crystal & space group & system & theory & remark & work function [eV] \\
\hline
MnFe & P-3m1, #164 & (10-10) facet, film 6.3 angstroms in thickness & PBEsol & doubtful & 4.84 \\
Au2SnBi & P-6m2, #187 & (11-20) facet, film 4.5 angstroms in thickness & HSE06 & doubtful & 4.18 \\
Pd2AgSb & - & (110) film, about 9 Å thick (on the ordered crystal's own axes), with Au for the outermost Ag & PBEsol & - & 4.94 \\
ScAu & - & (110)-oriented film, ~14 Å thick, outermost Sc replaced by Li & r2SCAN & - & 3.53 \\
InPd4Sb3 & Imm2 & (010) surface, 5.6 Å film & r2SCAN & - & 4.77 \\
Co4PdNi & P3m1 & (11-20) surface, 7.6 Å film & r2SCAN & - & 4.49 \\
Ca2Cu3Zn & P6_3/mmc, #194 & (10-10) facet, film 9.2 angstroms in thickness & r2SCAN & - & 2.62 \\
CoMoAs2 & P63/mmc & (10-10) surface, 11.8 Å film & r2SCAN & - & 4.84 \\
ordered InAs0.2Sb0.8 & R-3m, #166 & (11-20) facet, film 8.4 angstroms in thickness & r2SCAN & - & 4.69 \\
MnAg3Se4 & I-42m, #121 & (100) facet, film 8.8 angstroms in thickness & r2SCAN & - & 5.65 \\
W2B3 & Imm2 & (010) surface, 12.3 Å film & r2SCAN & - & 5.00 \\
Sc3RhCu2 & - & (10-10)-oriented film, ~8 Å slab cut parallel to the {211} planes of the cubic parent structure & PBEsol & - & 3.47 \\